Computed values

the Wannier-Mott model (on r2SCAN's masses and permittivity) gives tetragonal SnHgK2Te4 in I-42m a radius of the exciton by the Wannier-Mott model of 15.7 Å and a binding energy of the exciton by the Wannier-Mott model of 0.063 eV. the Wannier-Mott model (on r2SCAN's masses and permittivity) predicts that rhombohedral Ca2PI in R-3m has a radius of the exciton by the Wannier-Mott model of 8.2 Å and a binding energy of the exciton by the Wannier-Mott model of 0.163 eV. the Wannier-Mott model (on r2SCAN's masses and permittivity) predicts that Na2Zn3As2Te in P63mc has a radius of the exciton by the Wannier-Mott model of 66.5 Å and a binding energy of the exciton by the Wannier-Mott model of 0.013 eV. the Wannier-Mott model (on r2SCAN's masses and permittivity) predicts that monoclinic CdSbS2Br in C2/m has a radius of the exciton by the Wannier-Mott model of 11.0 Å and a binding energy of the exciton by the Wannier-Mott model of 0.088 eV. the Wannier-Mott model (on r2SCAN's masses and permittivity) predicts that orthorhombic CdNaAs in Pnma has a radius of the exciton by the Wannier-Mott model of 274.4 Å and a binding energy of the exciton by the Wannier-Mott model of 0.002 eV. the Wannier-Mott model (on r2SCAN's masses and permittivity) gives tetragonal CuSrTeF in P4/nmm a radius of the exciton by the Wannier-Mott model of 13.8 Å and a binding energy of the exciton by the Wannier-Mott model of 0.088 eV. the Wannier-Mott model (on r2SCAN's masses and permittivity) gives monoclinic CsSbSCl2 in Cm a radius of the exciton by the Wannier-Mott model of 27.4 Å and a binding energy of the exciton by the Wannier-Mott model of 0.048 eV. the Wannier-Mott model (on r2SCAN's masses and permittivity) predicts that rhombohedral VCu3Te3S in R3m has a radius of the exciton by the Wannier-Mott model of 10.2 Å and a binding energy of the exciton by the Wannier-Mott model of 0.074 eV. the Wannier-Mott model (on r2SCAN's masses and permittivity) predicts that orthorhombic TlCl (thallous chloride) in Cmcm has a radius of the exciton by the Wannier-Mott model of 9.7 Å and a binding energy of the exciton by the Wannier-Mott model of 0.163 eV. the Wannier-Mott model (on r2SCAN's masses and permittivity) predicts that tetragonal MgSnN2 (magnesium tin nitride) in I-42d has a radius of the exciton by the Wannier-Mott model of 24.5 Å and a binding energy of the exciton by the Wannier-Mott model of 0.053 eV. the Wannier-Mott model (on r2SCAN's masses and permittivity) predicts that Cu2HgBr2 in I4/mmm has a radius of the exciton by the Wannier-Mott model of 12.2 Å and a binding energy of the exciton by the Wannier-Mott model of 0.113 eV. the Wannier-Mott model (on r2SCAN's masses and permittivity) gives tetragonal AlCu2BSe4 in I-42m a radius of the exciton by the Wannier-Mott model of 37.4 Å and a binding energy of the exciton by the Wannier-Mott model of 0.024 eV.